DFT results

crystal; case; theory; remark; C_Q(²H) [MHz]; ηQ
amorphous gallium-zinc oxide (1:2 Ga:Zn); "H atom (of a hydroxyl; nearest O at 0.973 and 2.34 Å; its O has Zn at 2.06 Å (which has 4 O), Zn at 2.21 Å (4 O), Zn at 2.30 Å (5 O)) at interstitial H (charge +1; as a hydroxyl; nearest metals Zn at 2.5 Å, Zn at 2.5 Å, Zn at 2.7 Å, Zn at 2.9 Å and Zn at 3.2 Å)"; LAK on r2SCAN geometries; "such values missed their lab check, which had only other elements; a learned potential made the glass; includes a lasting rearrangement of the glass"; 0.283; 0.03
amorphous indium-gallium oxide (1:5 In:Ga); "H atom (neighbours Ga at 1.69 Å (which has 4 O), In at 1.98 Å (5 O); nearest O at 2.54 and 2.57 Å) at an O vacancy holding one H (charge +1; as H on metal; the missing O was bonded to 1 In and 3 Ga; nearest metals Ga at 2.0 Å, In at 2.3 Å, Ga at 2.4 Å, Ga at 2.9 Å and In at 3.6 Å)"; HSE06 on r2SCAN geometries; "such values missed their lab check, which had only other elements; a learned potential made the glass"; 0.081; 0.03